## SnInAg$_{5}$ (P4/mmm), Sb$_\text{Sn}$, 1 out of 4
r2SCAN+D3(BJ)-ATM results
density of states within about 0.4 eV of the Fermi level: 0.329 states/eV per atom

## Al2V2O7 (C2/c)
r2SCAN50 results
remark: doubtful
calculated widest gap near the Fermi level: 6.800 eV

## Al$_{5}$Ga$_{2}$InN$_{8}$ (Pmm2), neutral V$_\text{Al}$ (site 3 of 4), 32-atom supercell
r2SCAN meta-GGA results
mean outward shift of the defect site's first shell of neighbours: 0.146 Å
largest shift of a host atom: 0.210 Å

## RhAuGeSeS$_{3}$ (C2/m)
r2SCAN meta-GGA results
remark: doubtful
mean electron mass: 0.35 m_e

## ZrTiMn4 (P-3m1), (10-10) surface, 4.1 Å film
LDA+SOC results
net moment: 0.76 μB/atom

## Ca$_{5}$Ge$_{3}$H (I4/mcm), neutral V$_\text{Ge}$ (9-fold site), vs. pure elements, 36 atoms/cell
DFT-LDA results
remark: doubtful: it includes the strain energy of another functional's geometry
defect formation energy: 1.37 eV

## WSe$_{3}$ (Cmcm)
rVV10 results
calculated band gap: 0.00 eV

## (100) ordered Mg$_{0.2}$Cd$_{0.8}$Se surface (I-4), 14.4 Å thick layer
HSE06 hybrid DFT results
surface energy: 0.64 J/m2